Simulation summary

ordered Sc0.5In0.5N (space group P3m1, No. 156), carbon incorporated on the nitrogen sublattice (site 4 of 6), 1 in every 18 substituted; r²SCAN; energy of substitution: 3.6 eV
antimony tritelluride (space group R-3m, No. 166), free-standing 2D crystal, thickness of 2 layers; PBE+D3(BJ); mean nearest-neighbour (NN) spacing: 3.028 angstrom; thickness d from the bottommost to the topmost atom: 17.40 angstrom; mean interlayer spacing ⟨d⟩: 10.03 angstrom
PdNiGeSi (space group Pmn2_1, No. 31), arsenic incorporated on the silicon sublattice, 1 in every 8 substituted; PBEsol (remark: doubtful: it includes the strain energy of another functional's geometry); energy of substitution: 0.8 eV
Sc2AgTiN4 (space group P-6m2, No. 187), neutral missing titanium atom, 32-atom supercell, referenced to the pure elements; PBEsol; formation enthalpy: 7.5 eV
1T-titanium(IV) selenide, neutral lithium interstitial, in the titanium-rich limit, using a cell of 27 atoms; vdW-DF (remark: doubtful: it includes the strain energy of another functional's geometry); formation enthalpy: -1.1 eV
wurtzite ZnS (space group P63mc), (11-20) surface, 7.7 Å film; PBE; electron affinity: 3.6 eV [measured: ZnS (zincblende, F-43m): electron affinity 3.9 eV]
2H-molybdenum(IV) selenide, rhenium incorporated on the molybdenum sublattice, 1 in every 8 substituted; PBEsol (remark: doubtful); net spin magnetisation per cell: 0.130 μB; maximum spin magnetic moment on a single atom: 0.059 μB
CdPbSSe (space group R3m, No. 160), (11-20) facet, 4.1 Å thick; PBEsol; mean nearest-neighbour (NN) spacing: 2.565 angstrom; vertical distance between the film's topmost and bottommost nuclei: 2.256 angstrom; shortest interatomic distance: 2.500 angstrom
Ru3Pt (space group Pm-3m, No. 221); PET-OMat-S (machine-learned potential); enthalpy of mixing ΔH_mix with respect to pure Fm-3m platinum and Fm-3m ruthenium: -12.31 meV/atom
LuScTa2O8 (space group P2, No. 3), niobium incorporated on the tantalum sublattice (site 1 of 2), 1 in every 4 substituted; PBEsol; lattice parameter a: 4.891 angstrom; lattice parameter b: 5.675 angstrom; unit-cell edge length c: 5.138 angstrom; mean distance between the dopant and its 6 nearest neighbours: 2.007 angstrom; atomic volume change ΔΩ/Ω_0: -0.153 %
aluminium tantalate (space group I4_1md, No. 109), neutral tantalum on the aluminum site, 36-atom simulation cell; PBE; computed largest E_g near the Fermi energy: 2.144 eV; computed occupied-unoccupied gap: 0.242 eV
In6PN5 (space group P31m, No. 157), (10-10) facet, 16.4 Å thick; PBEsol; electron affinity: 4.8 eV
HfTeS, free-standing 2D crystal; PBEsol; lattice parameter a: 6.468 angstrom; lattice parameter b: 11.30 angstrom; mean nearest-neighbour (NN) spacing: 2.627 angstrom; thickness d from the bottommost to the topmost atom: 3.689 angstrom; average nearest-neighbor distance around Te (CN = 3): 2.878 angstrom
BiSbSe3 (space group R3m, No. 160), free-standing 2D crystal, layer count 1; LDA; computed smallest direct gap: 1.121 eV
D023 HfAl3 (space group I4/mmm); LDA; near-Fermi-level density of states (DOS, window half-width ≈ 0.2 eV): 0.282 states/eV per atom
TiTaC2 (space group R-3m, No. 166), (11-20) facet, 9.3 Å thick; SevenNet-l3i5 (machine-learned potential); γ_surf: 3.0 J m-2